tetragonal Ce3Si6N11 (space group P4bm, No. 100) by r2SCAN → distance to the next valence band of its spin 0.00 eV, distance to the valence top of the other spin 1.97 eV
orthorhombic NaTiF4 (space group Pbcn, No. 60) by r²SCAN+U → distance to the next valence band of its spin 0.00 eV
CeEr3S6 (space group P21/m) by r2SCAN → distance to the next valence band of its spin 0.00 eV, distance to the valence top of the other spin 0.84 eV
trigonal TlHgUBr6 (space group P-31c, No. 163) by r²SCAN+U → distance to the next valence band of its spin 0.00 eV
tetragonal CaTcO4 (space group I41/a, No. 88) by r2SCAN → distance to the next valence band of its spin 2.55 eV
monoclinic Ba2Ti3Ru4O18 (space group P21/c, No. 14) by r2SCAN → distance to the next valence band of its spin 0.00 eV
cubic Cs2LiFeBr6 (space group Fm-3m, No. 225) by r²SCAN+U+rVV10 → distance to the next valence band of its spin 0.00 eV
ZnNi3(P2O7)2 (space group P21/c) by r²SCAN+U → distance to the next valence band of its spin 0.00 eV
monoclinic FeAs3O9 (space group Cc, No. 9) by r²SCAN+U → distance to the next valence band of its spin 0.11 eV
triclinic C2H14Cl2CuN10O14 (space group P-1, No. 2) by r²SCAN+rVV10 → distance to the next valence band of its spin 0.56 eV, distance to the valence top of the other spin 0.10 eV
Ti2O3 (space group Immm) by r²SCAN+U → distance to the next valence band of its spin 0.00 eV
monoclinic In7Cr9S24 (space group Cm, No. 8) by r2SCAN → distance to the next valence band of its spin 0.11 eV
monoclinic Na2Ca2ReO6 (space group C2/m, No. 12) by r2SCAN → distance to the next valence band of its spin 2.50 eV
monoclinic Ga2PaCl8 (space group C2/m, No. 12) by r²SCAN+rVV10 → distance to the next valence band of its spin 2.12 eV, distance to the valence top of the other spin 2.12 eV
monoclinic K2MnCl4F2 (space group C2/m, No. 12) by r²SCAN+U → distance to the next valence band of its spin 0.37 eV
monoclinic Zn2MnTe3 (space group Cc, No. 9) by r²SCAN+rVV10 → distance to the next valence band of its spin 0.00 eV
trigonal Rb3Cd2NiF9 (space group P-3m1, No. 164) by r²SCAN+U → distance to the next valence band of its spin 0.07 eV
triclinic KMnAs2O7 (space group P-1, No. 2) by r²SCAN+U → distance to the next valence band of its spin 0.84 eV
monoclinic Li2PbNpSe4 (space group P2/m, No. 10) by r2SCAN → distance to the next valence band of its spin 0.02 eV
LaCr2CmO6 (space group Pmc21) by r²SCAN+U → distance to the next valence band of its spin 0.00 eV
monoclinic TlCrP2Se7 (space group C2, No. 5) by r²SCAN+rVV10 → distance to the next valence band of its spin 0.02 eV
monoclinic K2NpSnS4 (space group P2/m, No. 10) by r²SCAN+rVV10 → distance to the next valence band of its spin 0.44 eV
Li6VCl8 (space group Fm-3m) by r²SCAN+U → distance to the next valence band of its spin 0.00 eV
trigonal Cs2Pu(PO4)2 (space group P-3m1, No. 164) by r2SCAN → distance to the next valence band of its spin 0.12 eV